Calculations on an O atom (bonded to 2 In and 1 Zn; 2.95 Å from the defect) at an O vacancy (charge 0; the missing O was bonded to 1 In, 1 Ga and 2 Zn; nearest metals Ga at 1.6 Å, Zn at 1.8 Å, In at 2.2 Å, Zn at 2.6 Å and Ga at 3.5 Å) in low-density amorphous structure of InGaZnO4 at 5.53 grams per cubic centimetre with r2SCAN meta-GGA (remark: not checked against measurements; a learned potential made the glass; with the core hole its sign may differ) yield an initial-state O 1s binding-energy shift (relative to its element's mean in the defect-free film) of 0.21 eV and an initial-state O 1s binding-energy shift (relative to the same atom without the defect) of 0.13 eV.
With harmonic transition-state theory on rev-vdW-DF2, we obtain for the reaction (Cp)* → CHCHCHCHCH* on Si-terminated CoSi2(111) (remark: this method missed its lab check on barriers) a log10 of the forward rate constant in s⁻¹ (200 °C) of 3.6, a log10 of the forward rate constant in s⁻¹ (300 °C) of 5.2, a log10 of the forward rate constant in s⁻¹ (400 °C) of 6.3 and a log10 of the backward rate constant in s⁻¹ (300 °C) of 4.7.
With HSE06 hybrid DFT, we obtain for the O(i)-O(i) complex in ordered Hf0.5Zr0.5O2 (Pc) (polar orthorhombic phase, Hf and Zr in alternate (001) planes, charge -1, spin 1/2, about C1 symmetry, nucleus: O with 1 O at 1.43 Å, 1 Hf at 2.09 Å and 2 Zr at 2.14 to 2.82 Å, part of the defect, 2.75 Å from the atom with the most spin) (remark: this charge is never the stable one) an isotropic ¹⁷O hyperfine coupling a of 0.79 MHz, an axial ¹⁷O hyperfine coupling b (A∥ = a + 2b) of -0.25 MHz, a quadrupole coupling eQVzz/h of ¹⁷O of -18.6 MHz, a field-gradient asymmetry η of 0.29 and a net spin on the atom (in its Voronoi cell) of -0.002 electrons.
With LAK on r2SCAN geometries, we obtain for an H atom (neighbours In at 1.76 Å (which has 4 O); nearest O at 2.70 and 2.84 Å; H at 1.82 Å) at an O vacancy holding two H (charge +2; as one H on metal and a hydroxyl; the missing O was bonded to 3 In; nearest metals In at 2.1 Å, In at 2.2 Å, In at 2.9 Å, Zn at 3.5 Å and In at 3.6 Å) in amorphous ternary oxide containing indium and zinc in a mole ratio of 1 to 5 (remark: such values missed their lab check, which had only other elements; a learned potential made the glass) a quadrupole coupling C_Q of ²H of 0.054 MHz and a field-gradient asymmetry η of 0.24.
With HISS, we obtain for a regular Si-Si bond with added H and OH near the interface of SiO2 on Si(001) (model 2) (d_int = 1.9 Å (in Si, from interface #1)) (remark: one site in one model; shallow levels aren't counted; a lower structure may be missing) a stable charge across the gap of Si of 0.00 e.
Calculations on gaseous Zn(NHtBu)2 (name: bis(tert-butylamido)zinc) with ωB97M-V without VV10//ωB97X-D3(BJ) (remark: not checked against measurements) yield a mean static electronic polarizability of 21.4 Å³.
With transition-state theory on optB88-vdW//r2SCAN+rVV10, we obtain for the reaction O-H* + SiMe3(NHSiMe3) → O-SiMe3* + SiMe3(NH2) (SiMe3(NHSiMe3) = hexamethyldisilazane) on amorphous SiO2 with 4.1 OH per nm² (1.45 nm² cell, gas at 10 Pa) (remark: not checked against measurements; one patch of a glass that a learned potential made; the reference surface relaxed to a lower form; the slab has a lower form) a log10 of the rate constant of desorption of the gaseous product in s⁻¹ (250 °C) of 11.4.
Calculations on the reaction Ir(acac)3(g) + SiH2Cl2(g) → IrSi(s) + 3/2 CH3CHCH2(g) + 3 CH2CO(g) + 3/2 C2H4(g) + 3/2 CO2(g) + 2 HCl(g) (acac: acetylacetonate) with RPBE//rev-vdW-DF2 (remark: this method missed its lab check, putting depositions too far uphill) yield an electronic reaction energy of 2.95 eV, a reaction free energy with each gas at 1 bar (200 °C) of -3.54 eV, a reaction free energy with each gas at 1 bar (300 °C) of -4.75 eV and a reaction free energy with each gas at 1 bar (400 °C) of -5.96 eV.
Calculations on the reaction SiH2CH3* → SiHCH3* + H* on W(110) with harmonic transition-state theory on RPBE//rev-vdW-DF2 yield a log10 of the backward rate constant in s⁻¹ (300 °C, per site at unit coverages) of 8.9.
With a collision-limit estimate on r2SCAN-D4//PBE0-D3(BJ), we obtain for the gas-phase reaction ScCl2(OEt) → ScCl2 + OEt (remark: not checked against measurements) a log10 of an upper bound on the high-pressure rate constant in s⁻¹ (200 °C) of -33.5, a log10 of an upper bound on the high-pressure rate constant in s⁻¹ (300 °C) of -24.3 and a log10 of an upper bound on the high-pressure rate constant in s⁻¹ (400 °C) of -17.9.
With HSE06 ΔSCF on r2SCAN+rVV10 geometries, we obtain for a surface Si atom (bonded to H and 3 Si; 0.2 Å below the adsorbate-free surface's top heavy atom) beside reacted GeH4 (split into GeH3 (on Si) and H (on Si)) on bare Si(100) in the p(2×2) buckled-dimer reconstruction (surface concentration Γ = 0.85 nm⁻²) (remark: its lab check passed, but had no case like this; other products may be lower) a core-level Si 2p3/2 binding energy (from the vacuum level of the adsorbate-free surface, calibrated to one measured line) of 104.19 eV and a core-level Si 2p3/2 binding-energy shift (relative to the substrate's own line) of -0.10 eV.
Calculations on the V(Si)-As(Si) complex in 4H-SiC (4H polytype, charge -2, spin 1/2, on the quasi-cubic site of Si and the quasi-cubic site of Si, about C1 symmetry, nucleus: As with 4 C at 1.81 to 1.96 Å, part of the defect, 4.87 Å from the atom with the most spin) with r2SCAN on HSE06 geometries (remark: the isotropic part lacks core polarization; in a test radical the isotropic part was over 25% off the all-electron value) yield an isotropic ⁷⁵As hyperfine coupling a of 3.24 MHz and an axial ⁷⁵As hyperfine coupling b (A∥ = a + 2b) of 0.78 MHz.
With HSE06-D3(BJ)//r2SCAN+rVV10 with a ωB97M-V cluster correction, we obtain for the reaction Si-H* + MoO2Cl2 → Si-MoO2Cl* + HCl (ligand exchange on a hydrogen-ended surface) on Si0.5Ge0.5(100)(2×1)-H with all dimer atoms singly H-terminated (cell cross-section 1.22 nm² parallel to the surface) (remark: not checked against measurements; one random arrangement of the alloy) an activation barrier (from the adsorbed state) of 1.46 eV, a transition-state energy (relative to the separated reactants) of 0.84 eV, a reverse barrier (from the adsorbed products) of 0.77 eV and an overall barrier (largest rise from any state to a later one, desorption included) of 1.46 eV.
With HSE06 hybrid DFT, we obtain for the F_O defect in a-In-Ga-Zn-O with a cation ratio of In:Ga:Zn = 2:3:1 (on a host O site, original nearest neighbours Ga (1.95 Å), Ga (2.12 Å), In (2.13 Å) and In (2.30 Å)) (remark: a learned potential made the glass; not checked against measurements; one site in one model) a transition level below conduction band (+1/-1) of -0.43 eV.
With ωB97M-V//r2SCAN+rVV10 with a CCSD(T) cluster correction, we obtain for the reaction H(g) + H* → H2(g) (abstraction by a radical) at a surface Si atom on Si0.75Ge0.25(001) 2×1, H-covered, strained to Si, −1.0% (cell cross-section 2.36 nm² parallel to the surface) (remark: not checked against measurements; one random arrangement of the alloy) a reaction energy (from the separated reactants to the separated products) of -1.04 eV, a reaction energy (from the separated reactants to the adsorbed products, before desorption) of -1.06 eV and a desorption energy of the gaseous product of 0.03 eV.
With ωB97M-V//ωB97X-D3(BJ), we obtain for the gas-phase dissociative ionization e⁻ + GaCl2(dmp) → GaCl2⁺ + dmp + 2 e⁻ (dmp: 3-dimethylaminopropyl) (remark: not checked against measurements) a thermochemical threshold energy at 0 K of 12.30 eV.
With harmonic transition-state theory on RPBE//rev-vdW-DF2, we obtain for the elementary step CH3CHCHC* + * → CH2CHCHC* + H* on Ru(10-11) a log10 of the forward rate constant in s⁻¹ (200 °C) of 8.0, a log10 of the forward rate constant in s⁻¹ (300 °C) of 8.8, a log10 of the forward rate constant in s⁻¹ (400 °C) of 9.3 and a log10 of the backward rate constant in s⁻¹ (300 °C, per site at unit coverages) of 6.3.
Calculations on the reaction H* + H* → H2(g) (recombinative desorption) at neighbouring atoms of two dimers in one row (Ge-H and Ge-H) on H-covered Ge(001)-2×1, with one Ga atom as the first atom's partner in its dimer (H-free Ga, 2.56 nm² cell) with rev-vdW-DF2//r2SCAN+rVV10 (remark: r2SCAN+rVV10 missed its lab check on barriers) yield an activation barrier of 1.32 eV and a reverse barrier (from the adsorbed products) of 0.34 eV.
Calculations on the nearest metal to an H on metal at interstitial H (charge -1) in amorphous phase of In-Ga-Zn-O with 3:1:1 cation stoichiometry with r2SCAN meta-GGA (remark: such values missed their lab check, which had only other elements; a learned potential made the glass; most sites include a lasting rearrangement of the glass; most sites probably have a lower form) yield a size of the quadrupole coupling C_Q of ¹¹⁵In (mean over 10 sites where that is In) of 286 MHz, a size of the quadrupole coupling C_Q of ¹¹⁵In (lowest of 10 sites where that is In) of 166 MHz, a size of the quadrupole coupling C_Q of ¹¹⁵In (highest of 10 sites where that is In) of 434 MHz, a scatter (1σ) of the size of the quadrupole coupling C_Q of ¹¹⁵In (over 10 sites where that is In) of 81 MHz, a size of the quadrupole coupling C_Q of ¹¹⁵In (mean over the 3 sites where it's bonded to 4 O and 1 H) of 303 MHz and a size of the quadrupole coupling C_Q of ¹¹⁵In (mean over the 7 sites where it's bonded to 5 O and 1 H) of 279 MHz.
Calculations on N on O's site in MgO (Fm-3m) (with the pure elements as reservoirs) with HSE06 hybrid DFT (remark: not checked against measurements) yield a formation energy with Fermi level in mid gap of 5.30 eV, a most stable charge with Fermi level in mid gap of -1 e, a formation energy with Fermi level at valence band top (charge +3) of 4.73 eV, a formation energy with Fermi level at valence band top (charge +1) of 5.07 eV, a formation energy with Fermi level at valence band top (charge 0) of 6.14 eV and a formation energy with Fermi level at valence band top (charge -1) of 8.57 eV.
With CCSD(T)//PBE0-D3(BJ), we obtain for the gas-phase reaction Ge(OiPr)2 → Ge(OH)(OiPr) + propene (remark: not checked against measurements) a reaction enthalpy at 298 K of 58.8 kJ/mol.
Calculations on the gas-phase dissociative electron attachment e⁻ + SiH(OMe)3 → Si(OMe)3⁻ + H with CCSD(T)//ωB97X-D3(BJ) (remark: not checked against measurements) yield a thermochemical threshold energy at 0 K of 2.72 eV.
With LAK on r2SCAN geometries, we obtain for an In atom (neighbours O at 2.11, 2.14, 2.15, 2.27 and 2.53 Å; H at 1.87 Å; nearest metal Zn at 2.95 Å; 1.87 Å from the defect) at an O vacancy holding one H (charge 0; as H on metal; the missing O was bonded to 2 In, 1 Ga and 1 Zn; nearest metals Zn at 1.9 Å, Ga at 2.0 Å, In at 2.1 Å, In at 2.2 Å and Ga at 3.7 Å) in amorphous phase of In-Ga-Zn-O with 3:1:2 cation stoichiometry (remark: not checked against measurements; a learned potential made the glass; it may ionize in a larger cell; the isotropic part lacks core polarization; this form is never the stable one in HSE06) an isotropic ¹¹⁵In hyperfine coupling of 306 MHz, a principal ¹¹⁵In hyperfine value (smallest in size) of 292 MHz, a principal ¹¹⁵In hyperfine value (middle in size) of 293 MHz and a principal ¹¹⁵In hyperfine value (largest in size) of 331 MHz.
Calculations on an O atom (bonded to 3 In; 1.74 Å from the defect) at interstitial H (charge +1; as a hydroxyl; nearest metals In at 2.6 Å, In at 2.7 Å, In at 2.7 Å, In at 2.8 Å and In at 3.0 Å) in amorphous ternary oxide containing indium and zinc in a mole ratio of 5 to 1 with r2SCAN meta-GGA (remark: such values missed their lab check; a learned potential made the glass; the sign means little, as η is near 1) yield a quadrupole coupling C_Q of ¹⁷O of 3.81 MHz and a field-gradient asymmetry η of 0.98.